compound  space group  method  remark  E_f [eV per atom]  experiment
Ba2Bi2O2Se3  C2/m  r2SCAN+D3(BJ)  doubtful: it includes the strain energy of another functional's geometry  -1.74  -
B3PAsSb  P3m1  PET-MAD-S 1.6 (machine-learned potential)  -  0.01  -
Lu2NS  P63/mmc  HSE  doubtful: it includes the strain energy of another functional's geometry  -1.92  -
LaSeO3Cl  P2_1/m  GGA-PBEsol  -  -2.06  -
InAlSe2  Cm  GGA-PBEsol  -  -0.62  -
MgZn2O3  Cc  GGA-PBEsol  -  -1.86  -
Lu4SnC2Sb  P-6m2  PET-OMat-S (machine-learned potential)  -  -0.68  -
AuAgZn2  Fm-3m  rSCAN  -  -0.15  -
Cs2O8IBr  I-4m2  GGA-PBEsol  -  -0.64  -
Cd8Se3Te5  P3m1  r²SCAN  -  -0.62  -
InGa2AlP4  P3m1  HSE  -  -0.49  -
Ba2AlSi3  Imm2  GGA-PBEsol  -  -0.37  -
In2Ga2AlSb5  I-4m2  SCAN+rVV10  -  -0.13  -
GaSc4N5  Imm2  r²SCAN  -  -1.57  -
PdNb2S6  C2/m  optB88-vdW  -  -1.02  -
PbGeO4  Pnc2  r²SCAN  -  -1.30  -
Pb3SnTe4  C2/m  GAM  -  -0.27  -
MoSiSb  P4/nmm  GGA-PBEsol  -  -0.21  -
Na7BiO6  R3  GGA-PBEsol  -  -1.31  -
Li2Sn2Se3  C2/m  TPSS  -  -0.82  -
HfTiB4  Immm  MACE-MPA-0 (machine-learned potential)  -  -1.01  -
Mg2Hg2ZnS5  R3m  DFT-LDA  doubtful: it includes the strain energy of another functional's geometry  -0.85  -
Ti2ZrC  P6_3/mmc  OFR2  -  -0.54  -
Sr2Li2HfSe5  C2/m  WC  doubtful: it includes the strain energy of another functional's geometry  -1.60  -
Rb2NbCl6  Fm-3m  r²SCAN  -  -1.91  formation enthalpy -1619 kJ/mol, or -1.864 eV/atom
BaAuSi2P3  P2_1/m  SevenNet-0 (machine-learned potential)  -  -0.52  -
Ga3AlN2As2  P3m1  r²SCAN  -  -0.31  -
Li4IClBr2  I-4  DFT-LDA  doubtful: it includes the strain energy of another functional's geometry  -1.74  -
VGeBi  I4mm  RPA@r2SCAN  -  0.14  -
Mg2ScTaO6  R3  r2SCAN+rVV10  -  -3.32  -
Cs2SiClBr5  I4mm  r²SCAN  -  -1.55  -
CdHgZn2Te2Se2  Cm  r2SCAN+D4  doubtful: it includes the strain energy of another functional's geometry  -0.52  -